DFT results

Calculations on CrB-type YCo (Cmcm) with r2SCAN yield a lowest Γ-point phonon frequency excluding acoustic modes (imaginary reported as negative) of 92.77 cm^-1.
Calculations on Sr2MgPbTe4 (P2/m) with PET-OMAD-S (machine-learned potential) yield a lowest Γ-point phonon frequency excluding acoustic modes (imaginary reported as negative) of 37.86 cm^-1.
With MACE-MPA-0 (machine-learned potential), we obtain for hexagonal SnAgMg (P63/mmc, no. 194) a lowest Γ-point phonon frequency excluding acoustic modes (imaginary reported as negative) of -30.84 cm^-1.
Calculations on MgSc2SiN4 (I-42m) with r2SCAN+D3(BJ)-ATM yield a lowest Γ-point phonon frequency excluding acoustic modes (imaginary reported as negative) of 256.3 cm^-1, a mean electronic dielectric constant ε∞ of 5.359, a mean long-wavelength refractive index of 2.315 and a linear birefringence (e-ray index minus o-ray index) of 0.033.
With PBEsol, we obtain for triclinic TaLa2NaS4O2 (P1, no. 1) a lowest Γ-point phonon frequency excluding acoustic modes (imaginary reported as negative) of 63.69 cm^-1, a mean electronic dielectric constant ε∞ of 6.718 and a mean long-wavelength refractive index of 2.592.
Calculations on tetragonal Cd4SSeTe2 (I-42m, no. 121) with Stillinger-Weber (force field) yield a lowest Γ-point phonon frequency excluding acoustic modes (imaginary reported as negative) of 90.30 cm^-1.
With HSE06+D3(BJ), we obtain for trigonal MoWS3Te (P3m1, no. 156) a lowest Γ-point phonon frequency excluding acoustic modes (imaginary reported as negative) of 40.16 cm^-1.
With PET-OMat-S (machine-learned potential), we obtain for Zr3InN (Pm-3m) a lowest Γ-point phonon frequency excluding acoustic modes (imaginary reported as negative) of 134.3 cm^-1.